{"formula": "hexagonal GaN", "case": "ruthenium interstitial defect (Ru_i), charge +1, spin 1/2, about Cs symmetry, nucleus: Ga with 4 N at 1.94 to 1.95 Å, 4.12 Å from the atom with the most spin, mean of 2 alike", "xc": "hybrid DFT (HSE06)", "remark": "this charge is never the stable one", "quadrupole coupling eQVzz/h of ⁶⁹Ga [MHz]": 9.81, "field-gradient asymmetry η": 0.14, "net spin on the atom (in its Voronoi cell) [electrons]": 0.002, "net s spin on the atom (in its PAW sphere) [electrons]": 0.001, "net p spin on the atom (in its PAW sphere) [electrons]": 0.001}
{"formula": "beta-Ga2O3", "sg": "C2/m", "case": "Mg on Ga's site next to Zn on Ga's site, charge -1, spin 1/2, on the Ga site with 4 O at a mean 1.84 Å and the Ga site with 6 O at a mean 2.00 Å, about C1 symmetry, nucleus: Ga with 4 O at 1.83 to 1.87 Å, 3.36 Å from the atom with the most spin", "xc": "r2SCAN on HSE06 geometries", "quadrupole coupling eQVzz/h of ⁶⁹Ga [MHz]": -17.5, "net spin on the atom (in its Voronoi cell) [electrons]": -0.002}